{"formula": "glassy HfSiO4", "case": "reaction Hf-O + H2S → Hf-SH + H-O of one molecule with one Hf-O bond, at one 2.02 Å bond picked as typical, with the attacked Hf bonded to 6 O, and the leaving O to 3 Hf at angles of 113° and 147° to the bond", "xc": "PBE0-D3(BJ) on r2SCAN+rVV10 geometries", "remark": "barely checked against measurements; a learned potential made the glass; other bonds change too; probably about 0.2 eV too low, to judge by coupled cluster on molecules; the search is unsure in glasses with a metal; the attacked bond doesn't fully break; includes a lasting rearrangement of the glass", "relative TS energy ΔETS (w.r.t. the gas-phase reactant and guest-free glass) [eV]": 1.35}
{"formula": "amorphous InGaZnO4", "case": "reaction Zn-O + H2S → Zn-SH + H-O of one molecule with one Zn-O bond, at one 1.97 Å bond picked for a low transition state and for a low product, with the attacked Zn bonded to 4 O, and the leaving O to 2 Zn and 2 In at angles of 84°, 113° and 166° to the bond", "xc": "PBE0-D3(BJ) on r2SCAN+rVV10 geometries", "remark": "barely checked against measurements; a learned potential made the glass; other bonds change too; probably about 0.2 eV too low, to judge by coupled cluster on molecules; the search is unsure in glasses with a metal; the attacked bond doesn't fully break", "relative TS energy ΔETS (w.r.t. the gas-phase reactant and guest-free glass) [eV]": 1.15}
{"formula": "glassy LaAlO3", "case": "reaction Al-O + CH3OH → Al-OCH3 + H-O of one molecule with one Al-O bond, at one 1.72 Å bond picked for a low transition state, with the attacked Al bonded to 4 O, and the leaving O to 1 Al and 2 La at angles of 103° and 143° to the bond", "xc": "r2SCAN on r2SCAN+rVV10 geometries", "remark": "barely checked against measurements; a learned potential made the glass; other bonds change too; probably about 0.2 eV too low, to judge by coupled cluster on molecules; the search is unsure in glasses with a metal; the attacked bond doesn't fully break; a higher saddle may lie on the way", "relative TS energy ΔETS (w.r.t. the gas-phase reactant and guest-free glass) [eV]": 1.16}
{"formula": "porous organosilicate glass (SiCOH) with two methyl groups to three Si (modelled as Si27C18O45H54)", "case": "reaction Si-CH3 + HBr → Si-Br + CH4 of one molecule with one Si-CH3 bond, at one 1.84 Å bond picked as typical, with the attacked Si bonded to 3 O and 1 C, and the leaving C to 3 H and 1 Si at angles of 110°, 111° and 111° to the bond", "xc": "r2SCAN+rVV10", "remark": "barely checked against measurements; the glass is a bond-switching model; probably about 0.2 eV too low, to judge by coupled cluster on molecules", "relative TS energy ΔETS (w.r.t. the gas-phase reactant and guest-free glass) [eV]": 1.47, "ΔE‡ relative to the molecule's lowest minimum beside the bond [eV]": 1.86}
{"formula": "glassy GeSe", "case": "reaction Ge-Ge + HF → Ge-F + H-Ge of one molecule with one Ge-Ge bond, mean over 3 typical bonds", "xc": "r2SCAN+rVV10", "remark": "barely checked against measurements; a learned potential made the glass; probably about 0.2 eV too low, to judge by coupled cluster on molecules; many such bonds gave no path", "relative TS energy ΔETS (w.r.t. the gas-phase reactant and guest-free glass) [eV]": 1.45, "ΔE‡ relative to the molecule's lowest minimum beside the bond [eV]": 1.63}
{"formula": "amorphous SiO2 (densified)", "case": "reaction Si-O + HCl → Si-Cl + H-O of one molecule with one Si-O bond, mean over 3 typical bonds", "xc": "r2SCAN on r2SCAN+rVV10 geometries", "remark": "barely checked against measurements; the glass is a bond-switching model; probably about 0.2 eV too low, to judge by coupled cluster on molecules; at some sites the attacked bond doesn't fully break", "relative TS energy ΔETS (w.r.t. the gas-phase reactant and guest-free glass) [eV]": 2.68, "ΔE‡ relative to the molecule's lowest minimum beside the bond [eV]": 1.21}
{"formula": "bare Si(001)-2×1 surface", "case": "reaction PH3(g) → PH2* + H* (dissociative adsorption) at neighbouring atoms of two dimers in one row (bare Ge and bare Ge), 2.36 nm² cell", "xc": "HSE06-D3(BJ)//r2SCAN+rVV10", "remark": "r2SCAN+rVV10 missed its lab check on barriers; a state with two lone dangling bonds may have a lower, spin-polarized form", "ΔETS with reactants at infinite separation as reference [eV]": -0.45, "reverse barrier [eV]": 1.09}
{"formula": "glassy Na2Si2O5", "case": "reaction Na-O + H2 → Na-H + H-O of one molecule with one Na-O bond, at one 2.24 Å bond picked as typical, with the attacked Na bonded to 5 O, and the leaving O to 1 Si and 3 Na at angles of 86°, 116° and 120° to the bond", "xc": "r2SCAN+rVV10", "remark": "barely checked against measurements; a learned potential made the glass; other bonds change too; probably about 0.2 eV too low, to judge by coupled cluster on molecules; the search is unsure in glasses with a metal; the attacked bond doesn't fully break; includes a lasting rearrangement of the glass", "relative TS energy ΔETS (w.r.t. the gas-phase reactant and guest-free glass) [eV]": 1.56}
{"formula": "hydrogenated amorphous silicon carbonitride (SiCN:H) with 21% H (modelled as Si46N32C26H28)", "case": "reaction Si-H + HCl → Si-Cl + H2 of one molecule with one Si-H bond, lowest found in a search over such bonds", "xc": "PBE0-D3(BJ) on r2SCAN+rVV10 geometries", "remark": "barely checked against measurements; the glass is a bond-switching model; this glass's gap and easiest reactions may be those of defects; probably about 0.2 eV too low, to judge by coupled cluster on molecules", "relative TS energy ΔETS (w.r.t. the gas-phase reactant and guest-free glass) [eV]": 0.79}
{"formula": "β-Si3N4(0001) with a mixed termination of 6.0 NH2 nm⁻² and 6.0 NH nm⁻²", "case": "etch step (*N)2(*NH)Si(OCH3) + HCl(g) → (*N)2(*NH)SiCl + CH3OH(g) (HCl replacing OCH3), 1.50 nm² cell", "xc": "HSE06-D3(BJ)//r2SCAN+rVV10", "remark": "r2SCAN+rVV10 missed its lab check on barriers; a higher saddle may lie on the way; the saddle may be that of another motion", "saddle-point energy relative to the separated-reactant asymptote [eV]": 1.30, "Ea,rev (from adsorbed products) [eV]": 1.67}
{"formula": "glassy ZnSnO3", "case": "reaction Zn-O + H2O → Zn-OH + H-O of one molecule with one Zn-O bond, mean over 3 typical bonds", "xc": "r2SCAN on r2SCAN+rVV10 geometries", "remark": "barely checked against measurements; a learned potential made the glass; probably about 0.2 eV too low, to judge by coupled cluster on molecules; the search is unsure in glasses with a metal; a higher saddle may lie on the way; at some sites the energy may include a settling of the glass; at some sites the H passes by way of another atom", "relative TS energy ΔETS (w.r.t. the gas-phase reactant and guest-free glass) [eV]": 1.56}
{"formula": "glassy Hf2Si2O5N2", "case": "reaction Si-O + NH3 → Si-NH2 + H-O of one molecule with one Si-O bond, at one 1.6 Å bond picked as typical, with the attacked Si bonded to 2 O and 2 N, and the leaving O to 1 Si and 2 Hf at angles of 94° and 154° to the bond", "xc": "r2SCAN+rVV10", "remark": "barely checked against measurements; a learned potential made the glass; other bonds change too; probably about 0.2 eV too low, to judge by coupled cluster on molecules; the search is unsure in glasses with a metal; the highest of 3 saddles; a higher saddle may lie on the way", "relative TS energy ΔETS (w.r.t. the gas-phase reactant and guest-free glass) [eV]": 2.37}
{"formula": "amorphous carbon-doped silicon oxide (SiCOH) with a methyl/Si molar ratio of unity (represented by Si22C22O33H66)", "case": "reaction Si-O + CH3OH → Si-OCH3 + H-O of one molecule with one Si-O bond, at one 1.63 Å bond picked as typical, with the attacked Si bonded to 3 O and 1 C, and the leaving O to 2 Si at an angle of 130° to the bond", "xc": "PBE0-D3(BJ) on r2SCAN+rVV10 geometries", "remark": "barely checked against measurements; the glass is a bond-switching model; probably about 0.2 eV too low, to judge by coupled cluster on molecules", "relative TS energy ΔETS (w.r.t. the gas-phase reactant and guest-free glass) [eV]": 1.54, "ΔE‡ relative to the molecule's lowest minimum beside the bond [eV]": 1.94}
{"formula": "amorphous GeSe2", "case": "reaction Ge-Se + HF → Ge-F + H-Se of one molecule with one Ge-Se bond, mean over 3 typical bonds", "xc": "r2SCAN+rVV10", "remark": "barely checked against measurements; a learned potential made the glass; probably about 0.2 eV too low, to judge by coupled cluster on molecules; a higher saddle may lie on the way; at some sites it includes a lasting rearrangement of the glass", "relative TS energy ΔETS (w.r.t. the gas-phase reactant and guest-free glass) [eV]": 0.94}
{"formula": "glassy WO3", "case": "reaction W-O + HCl → W-Cl + H-O of one molecule with one W-O bond, at one 1.7 Å bond picked for a low transition state, with the attacked W bonded to 5 O, and the leaving O to 1 W", "xc": "rev-vdW-DF2 on r2SCAN+rVV10 geometries", "remark": "barely checked against measurements; a learned potential made the glass; other bonds change too; its cells are open ones, with large voids; probably about 0.2 eV too low, to judge by coupled cluster on molecules; the search is unsure in glasses with a metal; the attacked bond doesn't fully break", "relative TS energy ΔETS (w.r.t. the gas-phase reactant and guest-free glass) [eV]": -0.11, "ΔE‡ relative to the molecule's lowest minimum beside the bond [eV]": 0.22}
{"formula": "amorphous Si28B6P4O75 (BPSG, 3 B : 2 P : 14 Si)", "case": "reaction Si-O + CH3OH → Si-OCH3 + H-O of one molecule with one Si-O bond, at one 1.63 Å bond picked for a low transition state, with the attacked Si bonded to 4 O, and the leaving O to 1 P and 1 Si at an angle of 151° to the bond", "xc": "rev-vdW-DF2 on r2SCAN+rVV10 geometries", "remark": "barely checked against measurements; the glass is a bond-switching model; probably about 0.2 eV too low, to judge by coupled cluster on molecules", "relative TS energy ΔETS (w.r.t. the gas-phase reactant and guest-free glass) [eV]": 0.32, "ΔE‡ relative to the molecule's lowest minimum beside the bond [eV]": 0.83}
{"formula": "glassy La2Si2O7", "case": "reaction Si-O + CH3OH → Si-OCH3 + H-O of one molecule with one Si-O bond, lowest found in a search over such bonds", "xc": "PBE0-D3(BJ) on r2SCAN+rVV10 geometries", "remark": "barely checked against measurements; a learned potential made the glass; probably about 0.2 eV too low, to judge by coupled cluster on molecules; the search is unsure in glasses with a metal; the molecule may have easier ways to react", "relative TS energy ΔETS (w.r.t. the gas-phase reactant and guest-free glass) [eV]": 0.08}
{"formula": "amorphous Si4O5N2", "case": "reaction Si-O + HBr → Si-Br + H-O of one molecule with one Si-O bond, at one 1.61 Å bond picked as typical, with the attacked Si bonded to 3 O and 1 N, and the leaving O to 2 Si at an angle of 149° to the bond", "xc": "r2SCAN on r2SCAN+rVV10 geometries", "remark": "barely checked against measurements; a learned potential made the glass; probably about 0.2 eV too low, to judge by coupled cluster on molecules; the attacked bond doesn't fully break", "relative TS energy ΔETS (w.r.t. the gas-phase reactant and guest-free glass) [eV]": 2.56, "ΔE‡ relative to the molecule's lowest minimum beside the bond [eV]": 0.67}
{"formula": "amorphous SiO2 (OH/Si = 1/6, modeled as Si36O75H6)", "case": "reaction Si-O + HBr → Si-Br + H-O of one molecule with one Si-O bond, at one 1.61 Å bond picked as typical, with the attacked Si bonded to 4 O, and the leaving O to 2 Si at an angle of 156° to the bond", "xc": "PBE0-D3(BJ) on r2SCAN+rVV10 geometries", "remark": "barely checked against measurements; the glass is a bond-switching model; probably about 0.2 eV too low, to judge by coupled cluster on molecules", "relative TS energy ΔETS (w.r.t. the gas-phase reactant and guest-free glass) [eV]": 2.00, "ΔE‡ relative to the molecule's lowest minimum beside the bond [eV]": 2.07}
{"formula": "glassy TiSi2O6", "case": "reaction Si-O + NH3 → Si-NH2 + H-O of one molecule with one Si-O bond, at one 1.66 Å bond picked for a low transition state, with the attacked Si bonded to 4 O, and the leaving O to 1 Si and 1 Ti at an angle of 142° to the bond", "xc": "r2SCAN on r2SCAN+rVV10 geometries", "remark": "barely checked against measurements; a learned potential made the glass; other bonds change too; probably about 0.2 eV too low, to judge by coupled cluster on molecules; the search is unsure in glasses with a metal; the highest of 2 saddles; counted from a lower form of the glass", "relative TS energy ΔETS (w.r.t. the gas-phase reactant and guest-free glass) [eV]": 0.12}
{"formula": "amorphous Zr2Al2O7", "case": "reaction Zr-O + H2 → Zr-H + H-O of one molecule with one Zr-O bond, at one 2.21 Å bond picked as typical, with the attacked Zr bonded to 7 O, and the leaving O to 2 Al and 1 Zr at angles of 97° and 139° to the bond", "xc": "rev-vdW-DF2 on r2SCAN+rVV10 geometries", "remark": "barely checked against measurements; a learned potential made the glass; probably about 0.2 eV too low, to judge by coupled cluster on molecules; the search is unsure in glasses with a metal; the attacked bond doesn't fully break; a higher saddle may lie on the way", "relative TS energy ΔETS (w.r.t. the gas-phase reactant and guest-free glass) [eV]": 2.51}
{"formula": "glassy ZrSiO4", "case": "reaction Si-O + H2 → Si-H + H-O of one molecule with one Si-O bond, at one 1.67 Å bond picked as typical, with the attacked Si bonded to 4 O, and the leaving O to 1 Si and 2 Zr at angles of 126° and 129° to the bond", "xc": "r2SCAN on r2SCAN+rVV10 geometries", "remark": "barely checked against measurements; a learned potential made the glass; probably about 0.2 eV too low, to judge by coupled cluster on molecules; the search is unsure in glasses with a metal", "relative TS energy ΔETS (w.r.t. the gas-phase reactant and guest-free glass) [eV]": 2.56}
{"formula": "amorphous SrTiO3", "case": "reaction Ti-O + NH3 → Ti-NH2 + H-O of one molecule with one Ti-O bond, at one 1.83 Å bond picked as typical, with the attacked Ti bonded to 5 O, and the leaving O to 2 Ti and 2 Sr at angles of 90°, 94° and 129° to the bond", "xc": "r2SCAN+rVV10", "remark": "barely checked against measurements; a learned potential made the glass; other bonds change too; probably about 0.2 eV too low, to judge by coupled cluster on molecules; the search is unsure in glasses with a metal; the attacked bond doesn't fully break", "relative TS energy ΔETS (w.r.t. the gas-phase reactant and guest-free glass) [eV]": 1.70}
{"formula": "amorphous SiOCN containing 11 atomic percent hydrogen (modeled as Si40O40N18C10H14)", "case": "reaction Si-N + HBr → Si-Br + H-N of one molecule with one Si-N bond, at one 1.73 Å bond picked as typical, with the attacked Si bonded to 3 O and 1 N, and the leaving N to 3 Si at angles of 115° and 122° to the bond", "xc": "r2SCAN+rVV10", "remark": "barely checked against measurements; the glass is a bond-switching model; probably about 0.2 eV too low, to judge by coupled cluster on molecules; the highest of 2 saddles", "relative TS energy ΔETS (w.r.t. the gas-phase reactant and guest-free glass) [eV]": 1.87, "ΔE‡ relative to the molecule's lowest minimum beside the bond [eV]": 2.34}
{"formula": "silicon-rich hydrogenated amorphous silicon nitride (SiN:H) with 13% H (modelled as Si52N56H16)", "case": "reaction Si-Si + NH3 → Si-NH2 + H-Si of one molecule with one Si-Si bond, at one 2.37 Å bond picked as typical, with the attacked Si bonded to 2 N and 2 Si, and the leaving Si to 1 H, 2 N and 1 Si at angles of 100°, 114° and 119° to the bond", "xc": "rev-vdW-DF2 on r2SCAN+rVV10 geometries", "remark": "barely checked against measurements; the glass is a bond-switching model; other bonds change too; probably about 0.2 eV too low, to judge by coupled cluster on molecules; the highest of 2 saddles; a higher saddle may lie on the way", "relative TS energy ΔETS (w.r.t. the gas-phase reactant and guest-free glass) [eV]": 2.84, "ΔE‡ relative to the molecule's lowest minimum beside the bond [eV]": 3.40}
{"formula": "amorphous Si:H at 10 at.% H concentration (cell composition H12Si108)", "case": "reaction Si-H + NH3 → Si-NH2 + H2 of one molecule with one Si-H bond, at one 1.5 Å bond picked for a low transition state, with the attacked Si bonded to H at 1.50, Si at 2.32, Si at 2.36 and Si at 2.37 Å, and the leaving H to 1 Si", "xc": "PBE0-D3(BJ) on r2SCAN+rVV10 geometries", "remark": "barely checked against measurements; a learned potential made the glass; some cells of the glass have a lower form; probably about 0.2 eV too low, to judge by coupled cluster on molecules; the highest of 2 saddles", "relative TS energy ΔETS (w.r.t. the gas-phase reactant and guest-free glass) [eV]": 0.54}
{"formula": "silicon (100)-(2×1) with a single hydrogen on each dimer atom", "case": "etch step (*Si)SiBr3 + Br(g) → *Si• + SiBr4(g) (Br• breaking the last Si-Si back bond; once the site has reacted with 2 HBr), 1.18 nm² cell", "xc": "rev-vdW-DF2//r2SCAN+rVV10", "remark": "r2SCAN+rVV10 missed its lab check on barriers; a barrierless path may exist; semilocal DFT tends to lower or remove radicals' barriers; the path was followed in a higher electronic state; without the halogen atom's spin-orbit coupling", "saddle-point energy relative to the separated reactants [eV]": -0.01}
{"formula": "non-crystalline SiOₓ of composition x = 1.5 (Si44O66 cell)", "case": "reaction Si-O + HCl → Si-Cl + H-O of one molecule with one Si-O bond, mean over 2 typical bonds", "xc": "rev-vdW-DF2 on r2SCAN+rVV10 geometries", "remark": "barely checked against measurements; the glass is a bond-switching model; probably about 0.2 eV too low, to judge by coupled cluster on molecules; at some sites the attacked bond doesn't fully break", "relative TS energy ΔETS (w.r.t. the gas-phase reactant and guest-free glass) [eV]": 1.37, "ΔE‡ relative to the molecule's lowest minimum beside the bond [eV]": 1.24}
{"formula": "amorphous TiO2", "case": "reaction Ti-O + HCl → Ti-Cl + H-O of one molecule with one Ti-O bond, at one 1.92 Å bond picked for a low transition state, with the attacked Ti bonded to 5 O, and the leaving O to 3 Ti at angles of 101° and 131° to the bond", "xc": "PBE0-D3(BJ) on r2SCAN+rVV10 geometries", "remark": "barely checked against measurements; a learned potential made the glass; probably about 0.2 eV too low, to judge by coupled cluster on molecules; the search is unsure in glasses with a metal; the attacked bond doesn't fully break", "relative TS energy ΔETS (w.r.t. the gas-phase reactant and guest-free glass) [eV]": 0.30}
{"formula": "glassy La2O3", "case": "reaction La-O + H2 → La-H + H-O of one molecule with one La-O bond, at one 2.41 Å bond picked as typical, with the attacked La bonded to 7 O, and the leaving O to 3 La at angles of 104° and 122° to the bond", "xc": "rev-vdW-DF2 on r2SCAN+rVV10 geometries", "remark": "barely checked against measurements; a learned potential made the glass; other bonds change too; probably about 0.2 eV too low, to judge by coupled cluster on molecules; the search is unsure in glasses with a metal; the attacked bond doesn't fully break; includes a lasting rearrangement of the glass; the product is barely a minimum", "relative TS energy ΔETS (w.r.t. the gas-phase reactant and guest-free glass) [eV]": 1.04}
{"formula": "F-covered bixbyite Y2O3(111) with 3.1 F atoms per nm²", "case": "ligand transfer F* + TiCl4 → Cl* + TiFCl3, which hands Cl to a top Y atom (originally bonded to 3 O and 3 F), 1.94 nm² cell", "xc": "ωB97M-V//r2SCAN+rVV10", "remark": "r2SCAN+rVV10 missed its lab check on barriers; the products lie above the transition state; the saddle covers only part of the step", "saddle-point energy relative to the separated reactants [eV]": -1.55}
{"formula": "borosilicate glass with four B to 15 Si (modelled as Si30B8O72)", "case": "reaction Si-O + HCl → Si-Cl + H-O of one molecule with one Si-O bond, at one 1.61 Å bond picked as typical, with the attacked Si bonded to 4 O, and the leaving O to 2 Si at an angle of 144° to the bond", "xc": "r2SCAN+rVV10", "remark": "barely checked against measurements; the glass is a bond-switching model; probably about 0.2 eV too low, to judge by coupled cluster on molecules", "relative TS energy ΔETS (w.r.t. the gas-phase reactant and guest-free glass) [eV]": 1.51, "ΔE‡ relative to the molecule's lowest minimum beside the bond [eV]": 1.92}